r2SCAN predicts that Sr3Pb2Ti6SnO18 [Cm] has an incompressibility of 68 GPa.

r²SCAN+rVV10 gives GaSiAsSe [P63mc] an incompressibility of 35 GPa.

r²SCAN+rVV10 predicts that CaO2 [C2/c] has an incompressibility of 102 GPa.

r²SCAN+rVV10 predicts that Ge4S5 [Immm] has an incompressibility of 60 GPa.

r2SCAN gives Sc4AlB6 [Cmmm] an incompressibility of 155 GPa.

r²SCAN+rVV10 predicts that Cu2TiSe3 [Pmmn] has an incompressibility of 29 GPa.

r²SCAN+U+rVV10 gives LiCu2O3 [Immm] an incompressibility of 159 GPa.

r2SCAN predicts that NaCoAs [P4/nmm] has an incompressibility of 48 GPa.